## BaSrZnTeO₆ (F4̄3m)
MACE-MPA-0 (machine-learned potential) results
remark: doubtful: the cell and its end members may not have kept one structure
energy of mixing from Ba2ZnTeO6 and Sr2ZnTeO6 in the Fm-3m structure: 7.192 meV/atom